Calculated properties

According to r2SCAN, indium bismuth oxide (In₃₁Bi₂₉O) in Cm, monoclinic has a V/N of 31.3 Å³/atom.
According to r2SCAN+rVV10, potassium scandium telluride (K₃Sc₄Te₈) in P6₃/mmc, hexagonal has a V/N of 33.3 Å³/atom.
According to r2SCAN, actinium boride (AcB₆) in Pm3̄m, cubic has a V/N of 10.6 Å³/atom.
At the r2SCAN0 level, manganese aluminum fluoride (MnAl₇F₂₄) in P1̄, triclinic shows a V/N of 10.8 Å³/atom.
According to r2SCANh, CuMg₁₂BS₁₄ in P1, triclinic has a V/N of 21.3 Å³/atom.
According to r2SCAN+rVV10, cesium scandium hafnium telluride (CsSc₁₀Hf₄Te₂₄) in C2/m, monoclinic has a V/N of 33.6 Å³/atom.
According to r2SCAN, rubidium lead telluride (Rb₂PbTe₂) in Ibam, orthorhombic has a V/N of 47.2 Å³/atom.
At the r2SCAN level, potassium gadolinium hafnium oxide (KGdHfO₄) in Pbcm, orthorhombic shows a V/N of 15.2 Å³/atom.
According to r2SCAN, V₈Ge₅C₄ in P6̄m2, hexagonal has a V/N of 12.1 Å³/atom.
At the r2SCAN level, Ca2In2O5 in Cc shows a V/N of 14.4 Å³/atom.
According to PBEsol, Na₂In₃Sn₂B₄N₄ in P6̄m2, hexagonal has a V/N of 19.9 Å³/atom.
At the r2SCAN+rVV10 level, cesium tantalum tungsten nitride (CsTaWN₄) in P6₃, hexagonal shows a V/N of 21.0 Å³/atom.
At the r2SCAN+rVV10 level, lithium zinc gallium arsenide (LiZnGaAs₂) in I2₁2₁2₁, orthorhombic shows a V/N of 19.2 Å³/atom.
At the HSE06+D3 level, W2Mo7Se4S62 in C2 shows a V/N of 24.0 Å³/atom.
According to r2SCAN+rVV10, silver mercury tin sulfide (Ag₂HgSnS₄) in Pmn2₁, orthorhombic has a V/N of 24.3 Å³/atom.
According to r2SCAN+rVV10, ordered In₀.₅Al₀.₅F₃ in R3̄, rhombohedral has a V/N of 12.0 Å³/atom.